Calculations on a vacancy of O next to a vacancy of Si in alpha-quartz SiO2 (P3221) (charge -1, spin 1/2, about C1 symmetry, nucleus: O with 2 Si at 1.67 Å, part of the defect, 2.77 Å from the atom with the most spin) with PBEsol on HSE06 geometries yield an a_iso(¹⁷O) of 1.08 MHz, a ¹⁷O dipolar hyperfine coupling T (A∥ = a_iso + 2T) of -0.25 MHz, a ¹⁷O quadrupole coupling constant of -7.75 MHz and a Voronoi atomic spin population ρ of -0.001 electrons.
Calculations on Hf(i) in baddeleyite-type HfO2 (charge +1, spin 1/2, about C1 symmetry, nucleus: O with 4 Hf at 2.11 to 2.23 Å, 2.14 Å from the atom with the most spin) with r2SCAN on HSE06 geometries (remark: in a test radical the isotropic part was over 25% off the all-electron value) yield an a_iso(¹⁷O) of -4.08 MHz and a ¹⁷O dipolar hyperfine coupling T (A∥ = a_iso + 2T) of -4.43 MHz.
Calculations on Ge(Al) in α-Al2O3 (charge 0, spin 1/2, about C3 symmetry, nucleus: O with 4 Al at 1.84 to 1.99 Å, 4.18 Å from the atom with the most spin, mean of 3 alike) with HSE (remark: this charge is never the stable one) yield an a_iso(¹⁷O) of -5.81 MHz, a ¹⁷O dipolar hyperfine coupling T (A∥ = a_iso + 2T) of -0.83 MHz, a ¹⁷O quadrupole coupling constant of 2.21 MHz, an asymmetry parameter of the electric-field-gradient (EFG) tensor of 0.76, a Voronoi atomic spin population ρ of 0.005 electrons and a spin-up minus spin-down s occupation in the atom's PAW sphere of 0.001 electrons.
Calculations on B on Ge's site in α-quartz GeO2 (P3121) (charge +1, spin 1, about C1 symmetry, nucleus: O with 1 B at 1.56 Å and 1 Ge at 1.90 Å, with the most spin) with DD-PBE0 on HSE06 geometries (remark: a lower, rearranged state exists) yield an a_iso(¹⁷O) of -32.0 MHz, a ¹⁷O dipolar hyperfine coupling T (A∥ = a_iso + 2T) of -67.2 MHz and a Voronoi atomic spin population ρ of 0.911 electrons.
With HSE, we obtain for Si on Zn's site next to a vacancy of Zn in wurtzite ZnO (P63mc) (charge +1, spin 1/2, about C1 symmetry, nucleus: O with 4 Zn at 1.96 to 1.99 Å, 3.01 Å from the atom with the most spin) an a_iso(¹⁷O) of -4.46 MHz, a ¹⁷O dipolar hyperfine coupling T (A∥ = a_iso + 2T) of -5.81 MHz, a ¹⁷O quadrupole coupling constant of -0.58 MHz, an asymmetry parameter of the electric-field-gradient (EFG) tensor of 0.54, a Voronoi atomic spin population ρ of 0.031 electrons and a spin-up minus spin-down s occupation in the atom's PAW sphere of 0.001 electrons.
Calculations on Al on Ga's site next to interstitial O in β-Ga2O3 (C2/m) (charge +1, spin 1/2, on the Ga site with 6 O at a mean 2.00 Å, about C1 symmetry, nucleus: O with 3 Ga at 1.79 to 1.92 Å, 3.55 Å from the atom with the most spin) with PBEsol on HSE06 geometries yield an a_iso(¹⁷O) of -1.77 MHz, a ¹⁷O dipolar hyperfine coupling T (A∥ = a_iso + 2T) of -3.87 MHz, a ¹⁷O quadrupole coupling constant of 6.58 MHz and a Voronoi atomic spin population ρ of 0.022 electrons.
With DD-PBE0 on HSE06 geometries, we obtain for Al on Zr's site next to a vacancy of O in HfZrO4 (Pc) (polar orthorhombic phase, Hf and Zr in alternate (001) planes, charge +2, spin 1/2, on the O site with 2 Hf and 2 Zr at a mean 2.19 Å, about C1 symmetry, nucleus: O with 1 Al at 1.98 Å, 1 Zr at 2.04 Å and 1 Hf at 2.14 Å, 2.41 Å from the atom with the most spin) an a_iso(¹⁷O) of -30.8 MHz, a ¹⁷O dipolar hyperfine coupling T (A∥ = a_iso + 2T) of -26.3 MHz, a ¹⁷O quadrupole coupling constant of -1.90 MHz and a Voronoi atomic spin population ρ of 0.157 electrons.